DFT results

Substitutional Zn on the Mg site in MgIn<sub>8</sub> in I4/mmm (site fraction 1/4) was studied in r2SCAN+D3(BJ)-ATM (remark: doubtful), where its density of states within about 0.4 eV of the Fermi level equals 0.434 states/eV per atom. The (001) surface of AuCu3Al2 in I41/amd (23.0 Å film) was studied in r2SCAN (remark: doubtful), where its density of states within about 0.2 eV of the Fermi level equals 0.245 states/eV per atom. Substitutional In on the Cd site (site 3 of 3) in ordered Cd<sub>0.375</sub>Hg<sub>0.125</sub>Zn<sub>0.5</sub>S in Pm (site fraction 1/6) was studied in HSE06, where its computed gap between filled and empty levels equals 0.000 eV. Within MACE-MPA-0 (machine-learned potential), the (100) surface of Mg<sub>2</sub>Au<sub>2</sub>Ag<sub>3</sub> in C2/m (8.8 Å thick) is found to have a surface energy of 0.94 J/m2.